HSE06 run on 1T-ZrTe2 in P-3m1, Fe substituting for Zr, 1 in 9 (remark: doubtful: it includes the strain energy of another functional's geometry) finished: substitution energy = 3.3 eV
r2SCAN run on Ca3AsP2 in P-62m, Ga substituting for As, 1 in 6 finished: substitution energy = 2.1 eV
SevenNet-l3i5 (machine-learned potential) run on Fe3Co3PdNi9 in Pm, no. 6, Ag_Co defect (next to 1 Co, 2 Fe, 7 Ni and 2 Pd), 1 out of 6 finished: substitution energy = 0.7 eV
r²SCAN+D3(BJ)-ATM+SOC run on Nb2AlC MAX phase, As_Nb defect, 1 out of 16 (remark: doubtful: it includes the strain energy of another functional's geometry) finished: substitution energy = 4.4 eV
vdW-DF run on Mg8LaZn4 in C2/m, Li substituting for Mg (12-fold site), 1 in 16 (remark: doubtful: it includes the strain energy of another functional's geometry) finished: substitution energy = -0.1 eV
PBEsol run on KIO3 in R3c, rhombohedral, rubidium substitutional on potassium, 1 in 6 finished: substitution energy = 0.0 eV
rVV10 run on PbZnS2 in P3m1, no. 156, Cl_S defect (site 4 of 4), 1 out of 16 finished: substitution energy = -0.1 eV
PBEsol run on B2 CoGa, Na_Ga defect, 1 out of 16 finished: substitution energy = 2.4 eV
N12 run on Hg3Zn3SeTe5 in Pm, no. 6, Ga_Hg defect (site 3 of 3), 1 out of 6 (remark: doubtful: it includes the strain energy of another functional's geometry) finished: substitution energy = 0.2 eV
PBEsol run on Cr23C6 in Fm-3m, Fe substituting for Cr (12-fold site), 1 in 23 finished: substitution energy = -0.7 eV
r²SCAN+SOC run on Sc3Cu4Si4 in C2/m, no. 12, Pb_Si defect (3-fold site), 1 out of 12 (remark: doubtful: it includes the strain energy of another functional's geometry) finished: substitution energy = 1.6 eV
HSE06 run on chalcopyrite CdSnP2, Au_Cd defect, 1 out of 8 finished: substitution energy = 1.4 eV
SevenNet-0 (machine-learned potential) run on rutile PbO2, Br_O defect, 1 out of 16 finished: substitution energy = 1.4 eV
OFR2 run on Y6PAs5 in C2/m, no. 12, Sr_Y defect (site 1 of 2), 1 out of 18 (remark: doubtful: it includes the strain energy of another functional's geometry) finished: substitution energy = 1.7 eV
r²SCAN+SOC run on YSi2 in P6/mmm, no. 191, Ru_Si defect, 1 out of 16 finished: substitution energy = -2.3 eV
optB86b-vdW run on AsP3 in Cm, Sb substituting for As, 1 in 12 (remark: doubtful: it includes the strain energy of another functional's geometry) finished: substitution energy = 0.3 eV